## tetragonal CeMn₂Si₂ (space group I4/mmm)
DFT (r2SCAN) results
absorption of a small sphere in water (400 to 700 nm): 13 μm²/μm³
absorption of a small sphere in water (700 to 1350 nm): 4.7 μm²/μm³

## Li$_3$Se$_3$Y (space group R$\bar{3}$)
hybrid DFT (HSE06) results
calculated least direct gap: 3.80 eV
calculated band gap with spin-orbit coupling: 3.32 eV

## F$_2$H$_2$NP (space group P2$_1$/c)
r2SCAN+rVV10 results
electron density of states mass: 2.4 m_e
effective density of conduction states at 300 K: 9.5e+19 per cm³
distance to the next conduction band: 0.00 eV
hole mass: 2.3 m_e
hole density of states mass: 4.0 m_e
effective density of valence states at 300 K: 2e+20 per cm³

## Ti2I5Br (space group Amm2)
hybrid DFT (HSE06) results
calculated least direct gap: 2.07 eV
calculated band gap with spin-orbit coupling: 2.05 eV

## DyInPt (space group P$\bar{6}$2m)
DFT (r2SCAN) results
absorption of a small sphere in water (400 to 700 nm): 15 μm²/μm³
absorption of a small sphere in water (700 to 1350 nm): 7.4 μm²/μm³

## Ba$_2$Cr$_3$O$_8$Y (space group P4/mmm)
r2SCAN+U results
interband ε2 (3 eV): 2.4
interband ε2 (5 eV): 3.1

## STeZr (space group P6$_3$mc)
r2SCAN+rVV10 results
wavelength (dip in reflectance): 440 nm
reflectance (dip in reflectance): 26 %

## Pb$_3$RaSe$_4$ (space group Cmmm)
r2SCAN+rVV10 results
volume: 31.5 Å³/atom

## Ag$_4$As$_3$SbSr$_2$ (space group P$\bar{4}$m2)
DFT (r2SCAN) results
mean interband ε2 from 800 to 2500 nm: 14

## CoIrPt$_{14}$ (space group Amm2)
DFT (r2SCAN) results
sizes of spin moments (with spin-orbit coupling, Co): 2.36 μB
sizes of spin moments (with spin-orbit coupling, Ir): 0.48 μB
net spin moment (with spin-orbit coupling): 5.01 μB per formula unit

## C$_{18}$H$_{28}$Cl$_4$N$_4$O$_{10}$S$_2$Zn (space group P$\bar{1}$)
r2SCAN+rVV10 results
elastic constant (C11): 24.8 GPa
elastic constant (C12): 13.9 GPa
elastic constant (C13): 10.5 GPa
elastic constant (C22): 20.0 GPa
elastic constant (C23): 15.0 GPa
elastic constant (C33): 24.9 GPa

## wesselsite (strontium copper tetrasilicate)
DFT (r2SCAN) results
hole mass (in the ab plane): 28 m_e

## AlGa$_2$Pd$_8$ (space group Immm)
DFT (r2SCAN) results
unscreened plasma energy of free electrons: 4.76 eV
least unscreened plasma energy over polarisations: 4.28 eV
plasmonic quality −ε1/ε2 at 633 nm: 0.27
sunlight absorbed by an opaque piece: 35 %
daylight through a 10 nm film: 22 %
width of hyperbolic range: 0.00 eV

## Co$_2$Zn$_{20}$Zr (space group Fd$\bar{3}$m)
DFT (r2SCAN) results
shear modulus: 67.1 GPa
Young's modulus: 169 GPa
Poisson ratio: 0.26
density: 7.84 g/cm³
hydrostatic bulk modulus: 116 GPa
universal anisotropy index: 0.06

## Bi$_2$In$_2$Sn (space group C2/m), 119Sn Mössbauer spectrum
r2SCAN+rVV10 results
isomer shift against CaSnO3 or SnO2 (Sn): 2.86 mm/s
quadrupole splitting (Sn): 0.54 mm/s
field gradient Vzz (Sn): -6.49 ×10²¹ V/m²
field gradient's asymmetry (Sn): 0.02

## In$_6$YZr$_5$ (space group Immm)
DFT (r2SCAN) results
magnetisation: 0.046 T
spin polarisation at Fermi level: -5 %